When argon at the Σ19 (116)[1-10] symmetric tilt boundary of body-centered cubic Mo (one solute atom per 0.61 nm²) is calculated with r2SCAN (remark: this method missed its lab check), the E_seg at the most favorable segregation site, relative to a substitutional site in bulk Mo (negative if bound) is -2.91 eV. We ran r2SCAN on cobalt at the coincidence-lattice interface between the (110) face of Mo and the (0001) face of Ti (most stable interstitial site, one solute atom per 1.05 nm², matched at 15:14 surface cells, rotated by 0.4°, Ti strained by 1.4% and -0.6%) (remark: not checked against measurements; an idealized interface, with no sites tried inside the Ti; the partner has distorted) and found that its segregation energy ΔE_seg from a bulk Mo substitutional site (negative if bound) is -1.75 eV. When Al at the Mo(001)/TiN(001) coincidence interface (substituting for Mo 1.6 Å from the interface plane, one solute atom per 0.79 nm², matched at 8:9 surface cells, rotated by 45°, TiN strained by -0.7% and -0.7%) is calculated with r2SCAN (remark: not checked against measurements; an idealized interface, with no sites tried inside the TiN), the segregation energy ΔE_seg from a bulk Mo substitutional site (negative if bound) is -0.28 eV. When interfacial Pd in the Mo(110)/SiO2(0001) coincidence interface (crystalline SiO2, α-quartz structure, O-terminated) (substituting on the most compressed Mo site, one solute atom per 1.19 nm², matched at 17:6 surface cells, rotated by 4.7°, SiO2 strained by -0.9% and -4.3%) is calculated with r2SCAN (remark: not checked against measurements; an idealized interface, with no sites tried inside the SiO2; the partner has distorted), the segregation energy ΔE_seg from a bulk Mo substitutional site (negative if bound) is -0.71 eV.